DFT results

Calculations on the etch step (*O)Si(OH)3 + H2O(g) → *OH + Si(OH)4(g) (H2O breaking the last Si-O back bond; once the site has reacted with 2 H2O) on α-quartz SiO2(10-10) with 7.6 vicinal silanols per nm² (1.31 nm² cell) with RPBE//r2SCAN+rVV10 (remark: not checked against measurements) yield an initial-state adsorption energy E_ad (negative for binding) of -0.36 eV, an E_rxn (non-interacting products minus non-interacting reactants) of -0.10 eV, a reaction energy before product desorption (relative to isolated reactants) of -0.12 eV and a desorption energy E_des of the volatile product of 0.02 eV.

With rev-vdW-DF2//r2SCAN+rVV10, we obtain for the reaction O-H* + Si2Cl6 → O-Si(SiCl3)Cl2* + HCl (first ligand exchange; SiCl3 = trichlorosilyl) on hydroxylated HfO2(-111) of the monoclinic phase, with 2.3 terminal and 2.3 bridging OH groups and 2.3 H2O per nm² (in-plane supercell area of 1.31 nm²) (remark: not checked against measurements; includes a rearrangement of the surface; other bonds change too) a reactant E_ad (negative for exothermic adsorption) of -0.73 eV.